r²SCAN predicts that La$_2$NbO$_5$ [Pnma] has a nearest neighbours (Nb–O) of 1.91 Å and a nearest neighbours (La–O) of 2.37 Å. r²SCAN gives In$_2$LaPd$_3$ [Pnma] a nearest neighbours (Pd–In) of 2.72 Å and a nearest neighbours (La–Pd) of 2.94 Å. r²SCAN gives AlC$_2$Hf$_3$ MAX phase [P6$_3$/mmc] a nearest neighbours (Hf–C) of 2.23 Å and a nearest neighbours (Hf–Al) of 3.01 Å. r²SCAN predicts that Al$_3$Sc$_5$ [C2/m] has a nearest neighbours (Al–Al) of 2.74 Å and a nearest neighbours (Sc–Al) of 2.86 Å. r²SCAN predicts that Ga$_4$LaPt$_3$ [P4/mmm] has a nearest neighbours (Pt–Ga) of 2.54 Å and a nearest neighbours (La–Pt) of 3.29 Å. r2SCAN+rVV10 gives C$_{30}$H$_{18}$CuN$_2$O$_8$Re$_2$S$_{10}$ [P-1] a nearest neighbours (H–C) of 1.08 Å, a nearest neighbours (N–C) of 1.33 Å, a nearest neighbours (C–C) of 1.34 Å, a nearest neighbours (C–S) of 1.70 Å, a nearest neighbours (Re–O) of 1.73 Å and a nearest neighbours (N–Cu) of 1.86 Å. r²SCAN gives Cr$_2$S$_6$Tl$_2$U [C2/m] a nearest neighbours (Cr–S) of 2.45 Å, a nearest neighbours (U–S) of 2.68 Å and a nearest neighbours (Tl–S) of 3.16 Å. r²SCAN predicts that AsCu$_8$Ge$_2$ [Immm] has a nearest neighbours (Cu–Ge) of 2.46 Å, a nearest neighbours (Cu–As) of 2.48 Å and a nearest neighbours (Cu–Cu) of 2.52 Å. r2SCAN+rVV10 predicts that C14H20Se4 [P21/c] has a nearest neighbours (C–H) of 1.09 Å, a nearest neighbours (C–C) of 1.22 Å and a nearest neighbours (C–Se) of 1.81 Å. r²SCAN predicts that Cu$_3$Ni$_{12}$Zn [P4/mmm] has a nearest neighbours (Ni–Cu) of 2.47 Å, a nearest neighbours (Ni–Ni) of 2.47 Å and a nearest neighbours (Ni–Zn) of 2.48 Å. r²SCAN predicts that InGa8 [I4/mmm] has a nearest neighbours (Ga–Ga) of 2.75 Å and a nearest neighbours (In–Ga) of 2.95 Å. r2SCAN+rVV10 predicts that Sc2SeBr2 [R-3m] has a nearest neighbours (Sc–Se) of 2.65 Å and a nearest neighbours (Sc–Br) of 2.78 Å. r²SCAN predicts that Hf$_5$N$_6$V [C2/m] has a nearest neighbours (Hf–N) of 2.22 Å and a nearest neighbours (V–N) of 2.22 Å. r2SCAN+rVV10 gives Cu3Pt3Te8 [R-3m] a nearest neighbours (Cu–Te) of 2.54 Å and a nearest neighbours (Pt–Te) of 2.69 Å. r2SCAN+rVV10 gives S$_3$TlU [Pm-3m] a nearest neighbours (U–S) of 2.58 Å and a nearest neighbours (Tl–S) of 3.65 Å. r²SCAN predicts that Ir$_4$Si$_2$Sr [P4$_2$/mnm] has a nearest neighbours (Ir–Si) of 2.49 Å and a nearest neighbours (Sr–Si) of 2.97 Å. r²SCAN predicts that EuSi$_2$Zn$_2$ [I4/mmm] has a nearest neighbours (Si–Si) of 2.36 Å, a nearest neighbours (Zn–Si) of 2.51 Å and a nearest neighbours (Eu–Si) of 3.22 Å. r²SCAN gives CaF$_5$Sb [C2/c] a nearest neighbours (Sb–F) of 2.14 Å and a nearest neighbours (Ca–F) of 2.21 Å. r2SCAN+rVV10 gives AuBaIrSb$_2$ [P4/nmm] a nearest neighbours (Ir–Sb) of 2.61 Å, a nearest neighbours (Au–Sb) of 2.85 Å and a nearest neighbours (Ba–Sb) of 3.55 Å. r²SCAN gives CuGa5S8 [C2] a nearest neighbours (Ga–S) of 2.24 Å and a nearest neighbours (Cu–S) of 2.29 Å. r²SCAN predicts that Y2Sc3Pd2 [C2/m] has a nearest neighbours (Sc–Pd) of 2.74 Å and a nearest neighbours (Y–Pd) of 2.98 Å. r²SCAN predicts that Ag$_6$Au$_6$Ca [Immm] has a nearest neighbours (Au–Au) of 2.74 Å, a nearest neighbours (Ag–Au) of 2.77 Å, a nearest neighbours (Ag–Ag) of 2.79 Å and a nearest neighbours (Ca–Ag) of 3.36 Å. r²SCAN gives CaRu2 [Cmcm] a nearest neighbours (Ru–Ru) of 2.46 Å and a nearest neighbours (Ca–Ru) of 3.06 Å. r²SCAN gives Pt$_6$RuTa$_2$ [C2/m] a nearest neighbours (Ta–Pt) of 2.66 Å, a nearest neighbours (Pt–Pt) of 2.68 Å and a nearest neighbours (Ta–Ru) of 2.71 Å. r2SCAN+U gives Cd$_2$NpO$_6$Pb [R3] a nearest neighbours (Np–O) of 2.08 Å, a nearest neighbours (Cd–O) of 2.23 Å and a nearest neighbours (Pb–O) of 2.39 Å. r2SCAN+rVV10 gives BiBr$_6$In$_3$ [P2$_1$/c] a nearest neighbours (Bi–Br) of 2.87 Å and a nearest neighbours (In–Br) of 3.14 Å. r²SCAN predicts that Al$_{12}$Fe$_7$ [P-1] has a nearest neighbours (Fe–Al) of 2.44 Å. r2SCAN+rVV10 gives CsYbGeS3 [Cmcm] a nearest neighbours (Ge–S) of 2.30 Å, a nearest neighbours (Yb–S) of 2.72 Å and a nearest neighbours (Cs–S) of 3.58 Å. r²SCAN gives Ag$_5$BaY$_4$ [P4/mmm] a nearest neighbours (Y–Ag) of 3.05 Å and a nearest neighbours (Ba–Ag) of 3.55 Å. r2SCAN+U predicts that CoFeMg$_{14}$O$_{16}$ [Pmmm] has a nearest neighbours (Mg–O) of 2.06 Å, a nearest neighbours (Co–O) of 2.08 Å and a nearest neighbours (Fe–O) of 2.10 Å. r2SCAN+rVV10 predicts that Rb$_3$Te$_3$Zr [C2/m] has a nearest neighbours (Zr–Te) of 2.77 Å, a nearest neighbours (Rb–Rb) of 3.41 Å and a nearest neighbours (Rb–Te) of 3.46 Å. r²SCAN gives In$_4$Mg$_4$Sr$_5$ [I4/m] a nearest neighbours (Mg–In) of 2.99 Å and a nearest neighbours (Sr–In) of 3.46 Å.